First-principles data

According to PBEsol ΔSCF on HSE06 geometries, a Si atom (bonded to 1 O at 1.64 Å, 1 H at 1.65 Å and 2 Si at 2.33 to 2.35 Å; bonded to the added H; 2.8 Å into the Si from the interface) at an O vacancy with added H (charge +1; 1.3 Å into the Si from the interface) in a stack of SiO2 on Si(001) (model 2) (remark: atoms' shifts narrowly missed their lab check; one small model of the interface; the frozen core made Si's shifts 12% too large in test molecules) has a Si 2p CLS vs. the same atom with the defect absent of 0.82 eV, an initial-state contribution to the Si 2p core-level shift relative to the same atom without the defect of 0.93 eV and a Si 2p ΔBE, final-state part (with defect minus without, same atom) of -0.11 eV.

At the PBEsol ΔSCF on HSE06 geometries level, a Si atom (bonded to 1 N at 1.80 Å and 3 C at 1.91 to 1.95 Å; 1.3 Å into the 4H-SiC from the interface at the C face (000-1) of 4H-SiC) in a stack of nitrided SiO₂ film on the polar 4H-SiC surfaces (remark: atoms' shifts narrowly missed their lab check; one small model of the interface; the frozen core made Si's shifts 12% too large in test molecules) shows a ΔBE(Si 2p) vs. the 4H-SiC interior mean of 0.64 eV, an initial-state component of the Si 2p BE shift (vs. mean BE inside the 4H-SiC) of 0.55 eV and a final-state (relaxation) component of the Si 2p chemical shift referenced to the mean peak position inside the 4H-SiC of 0.09 eV.

At the PBEsol ΔSCF on r2SCAN geometries level, B on Si's site next to Te on Si's site in diamond cubic Si (Fd-3m) (charge +1, atom: Si with 3 Si at 2.35 Å and 1 Te at 2.63 Å, 2.6 Å from the defect) (remark: such values missed their lab check; one k-point can split like atoms by about 0.3 eV; the frozen core may make Si's shifts 10 to 20% too large; less sure, as charge may have moved towards the hole) shows a Si 2p XPS chemical shift relative to the defect-free host of 0.89 eV.

According to HSE06 ΔSCF on r2SCAN geometries, molybdenum at an interstitial site (Moᵢ) in 4H-SiC (4H polytype, charge 0, atom: Si with 4 C at 1.78 to 2.02 Å and 1 Mo at 2.20 Å, 2.2 Å from the defect) (remark: such values missed their lab check; the frozen core may make Si's shifts 10 to 20% too large) has a ΔEB(Si 2p) relative to the same site in the perfect lattice of 0.08 eV and a Si 2p binding energy minus its site-averaged value in the defect-free lattice of 0.10 eV.